Formula, Symmetry, Case, Functional, Result
trigonal barium silicide, "P-3m1, No. 164", -1.5% equibiaxial strain in (10-10), r2SCAN, frequency of the lowest Γ-point optical mode (negative values denote imaginary frequencies) 142.2 1/cm
AgNCO, "Cmcm, No. 63", -1% equibiaxial strain in (100), rVV10, frequency of the lowest Γ-point optical mode (negative values denote imaginary frequencies) 19.66 1/cm
Ba3As2O8, R-3m, -, r2SCAN, frequency of the lowest Γ-point optical mode (negative values denote imaginary frequencies) 49.65 1/cm; isotropic average of the lattice thermal conductivity tensor at 300 K 1.573 W/m·K; in-plane (⊥ c) lattice thermal conductivity at 300 K 1.406 W/m·K; κ_ph ∥ c at 300 K 1.906 W/m·K; average lattice thermal conductivity of the isotopically pure crystal at 300 K 1.575 W/m·K
MgAg2SiTe4, "I-42m, No. 121", -2% equibiaxial strain in (100), MACE-MPA-0 (machine-learned potential), frequency of the lowest Γ-point optical mode (negative values denote imaginary frequencies) 33.58 1/cm
Li2CdSnSeSTe2, "Cm, No. 8", -, r2SCAN, frequency of the lowest Γ-point optical mode (negative values denote imaginary frequencies) 45.59 1/cm
La4Ga3Si5, "Cm, No. 8", -, PBEsol, frequency of the lowest Γ-point optical mode (negative values denote imaginary frequencies) 40.88 1/cm
Ra2MgF6, "I4/mmm, No. 139", at the lattice parameters of Ba2MgF6, r2SCAN, frequency of the lowest Γ-point optical mode (negative values denote imaginary frequencies) 70.38 1/cm; ⟨ε_∞⟩ 2.523; isotropically averaged refractive index n(λ → ∞) 1.588; optical birefringence (extraordinary minus ordinary) -0.008
InAuSn, "I4/mmm, No. 139", -, r2SCAN, frequency of the lowest Γ-point optical mode (negative values denote imaginary frequencies) -29.95 1/cm